Calculated properties

compound, symmetry, case, functional, remark, result
Sr2Cu3ZnSn4, "P-4m2, No. 115", "neutral V_Sn center (site 1 of 3), periodic cell with 30 atoms", HSE06 hybrid DFT, -, density of states within about 0.4 eV of the Fermi level 0.311 states/eV per atom
HfZr4C4, "I4/m, No. 87", "(0 0 1) surface, 9.3 Å thick film", r2SCAN meta-GGA, -, surface energy 1.74 J/m2
CaIrAl4Si2, P4/mmm, "Ni substituting for Si, 1 in 8", r2SCAN meta-GGA, -, substitution energy -0.52 eV
Y2ScNiZn2, "P2/m, No. 10", -, r2SCAN+rVV10, -, density of states within about 0.4 eV of the Fermi level 0.660 states/eV per atom; energy of mixing from Sc3NiZn2 and Y3NiZn2 in the Cmmm structure 30.20 meV/atom
YZr5In6, "Immm, No. 71", -, DFT-LDA, doubtful: it includes the strain energy of another functional's geometry, energy of formation -0.41 eV/atom
Rb7Au5O2, "Immm, No. 71", -, DFT (PBEsol), doubtful: this method may have relaxed the cell to another structure than the given one, computed gap between filled and empty levels 0.041 eV
YCu4Ga8, "C2/m, No. 12", -, r2SCAN meta-GGA, -, density of states within about 0.4 eV of the Fermi level 0.265 states/eV per atom
V2CrRh5, "Amm2, No. 38", -, SevenNet-l3i5 (machine-learned potential), not the ground state, volume 13.7 Å³/atom